First-principles data

[DFT (PBEsol)] trigonal Zr2Hf2C2SeS [P3m1, trigonal], ordering with P3m1 symmetry, 37% of pairs unlike: calculated band gap = 0.00 eV
[HSE06+D3(BJ)] C6H5NO3 [P21/m], at 1 GPa: calculated smallest direct gap = 3.813 eV, hole mass (harmonic mean over directions) = 1.872 m_e
[rVV10] monoclinic C7H8As2O2 [Cc, monoclinic] (remark: doubtful): hole mass (harmonic mean over directions) = 2.406 m_e
[GW (G0W0@PBEsol)] cubic GaAu2Mg [Fm-3m, cubic], +2.4% (001) biaxial strain: calculated band gap = 0.00 eV
[DFT (PBEsol)] zinc-blende BeSe [F-43m]: density = 4.316 g/cm³, mean distance to the nearest neighbour = 2.223 Å, lattice constant a = 5.135 Å, mean distance from the Be site to its 4 nearest neighbours = 2.223 Å [experiment: density 4.315 g/cm³ (sphalerite), a = 5.139 Å (sphalerite, 298 K)]
[PET-OMAD-S (machine-learned potential)] rhombohedral In2AgF7 [R-3m, rhombohedral], [0001] axis strained uniaxially by -0.75%: energy relative to the unstrained cell = 0.265 meV/atom, uniaxial stress, positive in tension = -0.859 GPa
[EAM (force field)] tetragonal Mo8Ta [I4/mmm, tetragonal], +1% (100) biaxial strain: energy relative to the unstrained cell = 4.504 meV/atom, mean in-plane stress, positive in tension = 4.514 GPa
[hybrid DFT (HSE06)] tetragonal In2Rh4HfSi [P4/mmm, tetragonal]: volume = 15.5 Å³/atom
[DFT (r2SCAN)] hexagonal BiNaCs2 [P6_3/mmc, hexagonal]: shear modulus (Hill average) = 6.57 GPa, Young's modulus (Hill average) = 16.34 GPa, elastic constant C11 = 21.38 GPa, elastic constant C12 = 7.48 GPa, elastic constant C13 = 6.20 GPa
[MACE-MPA-0 (machine-learned potential)] trigonal Ge5SnS5Se [P3m1, trigonal]: bulk modulus = 37 GPa
[MACE-MPA-0 (machine-learned potential)] KRuO3 [R-3], +3% biaxial strain in the (0001) plane: volume = 15.8 Å³/atom
[DFT (PBEsol)] hexagonal ordered GaSb0.25P0.75 [P6_3mc, hexagonal]: bulk modulus = 74 GPa
[DFT (PBEsol)] trigonal Al4Ga2As5P [P3m1, trigonal]: electron effective mass = 0.10 m_e
[DFT (PBEsol)] rhombohedral Al4CuCo2Mo [R-3m, rhombohedral]: formation energy = -0.28 eV/atom
[SevenNet-l3i5 (machine-learned potential)] tetragonal MgPb4SeTe4 [I4/mmm, tetragonal]: volume = 33.2 Å³/atom
[PET-OMAD-S (machine-learned potential)] monoclinic InZnSiN3 [Cc, monoclinic]: bulk modulus = 171 GPa
[DFT (PBEsol)] monoclinic Cd6S2Se3Te [Pm, monoclinic]: volume = 27.9 Å³/atom
[hybrid DFT (HSE06)] rhombohedral Gd4Rb3CsS8 [R-3m, rhombohedral]: hole mass (harmonic mean over directions) = 0.532 m_e, shear modulus (Hill average) = 26.39 GPa, Young's modulus (Hill average) = 65.75 GPa, elastic constant C11 = 85.29 GPa, elastic constant C12 = 23.66 GPa, elastic constant C13 = 23.25 GPa
[PBEsol+DMFT] monoclinic CoRh3Ru4 [Pm, monoclinic]: largest lasting moment of a d shell in the paramagnet = 0.684 μB, largest instantaneous moment of a d shell = 1.644 μB, mass enhancement of the quasiparticles = 1.429
[SCAN] trigonal Sn9Si2C [P3m1, trigonal], [1-100] axis strained uniaxially by -2.4%: density of states within about 0.4 eV of the Fermi level = 0.206 states/eV per atom
[DFT (PBEsol)] triclinic CuAu2SbO4 [P1, triclinic]: volume = 14.7 Å³/atom
[HISS] triclinic C6H14Fe2N4O4Se2 [P-1, triclinic]: calculated band gap = 2.62 eV
[MACE-MPA-0 (machine-learned potential)] CdIn2GeAs4 [I-42m]: elastic constant C44 = 28.92 GPa, Poisson's ratio (Hill average) = 0.329, longitudinal speed of sound in a polycrystal = 3.871 km/s, transverse speed of sound in a polycrystal = 1.954 km/s, elastic Debye temperature = 214.5 K
[DFT (PBEsol)] Nb3Co4Ag [P3m1]: formation energy = 0.28 eV/atom
[SCAN+rVV10] Be2Mg3Se2Te3 [R3m], -1% biaxial strain in the (0001) plane: hole mass (harmonic mean over directions) = 0.473 m_e, energy relative to the unstrained cell = 1.546 meV/atom, mean in-plane stress, positive in tension = -0.941 GPa
[rev-vdW-DF2] rhombohedral CuS2 (copper disulphide) [R-3m, rhombohedral]: density of states within about 0.2 eV of the Fermi level = 0.622 states/eV per atom, mean Fermi velocity = 5.389 10⁵ m/s
[DFT (r2SCAN)] NbSeTe, 2D sheet: density of states within about 0.2 eV of the Fermi level = 1.009 states/eV per atom, mean in-plane Young's modulus of the sheet = 75.87 N/m
[DFT (r2SCAN)] monoclinic Ga3InCo2Y4 [Cm, monoclinic]: density = 6.292 g/cm³, mean distance to the nearest neighbour = 2.654 Å, β of the conventional cell = 114.6 °, shortest distance from Co to its first shell of neighbours = 2.403 Å
[rev-vdW-DF2] monoclinic ordered Mo0.5W0.5Al3 [C2/m, monoclinic] (remark: doubtful: it includes the strain energy of another functional's geometry): formation energy = -0.18 eV/atom
[MACE-MPA-0 (machine-learned potential)] hexagonal Pb2Al3MnY3 [P-62m, hexagonal]: elastic constant C44 = 56.91 GPa, Poisson's ratio (Hill average) = 0.263, longitudinal speed of sound in a polycrystal = 4.267 km/s, transverse speed of sound in a polycrystal = 2.418 km/s, elastic Debye temperature = 282.6 K
[DFT (PBEsol)] monoclinic zirconium(IV) oxide [P2_1/c, monoclinic], [001] axis strained uniaxially by -3%: electron effective mass = 1.53 m_e
[DFT (PBEsol)] monoclinic Ag2Mn [C2/m, monoclinic], +1% (010) biaxial strain: magnetic moment = 0.00 μB/atom